DFT results

| Crystal | Symmetry | Functional | m* of holes parallel to the (001) plane [m_e] | Effective mass of holes in the c direction [m_e] |
|---|---|---|---|---|
| Ba4 Nb2 O12 W1 | R3m, rhombohedral | r²SCAN | 4.1 | 12 |